First-principles data

We ran GGA-PBEsol on orthorhombic CsRb3OBr2 (Immm) and found that its calculated E_g is 0.26 eV. We ran SCAN+rVV10 on a (110) slab of tetragonal VRhNiZn intermetallic (P4mm) (7.7 Å thick film) and found that its calculated E_g is 0.00 eV.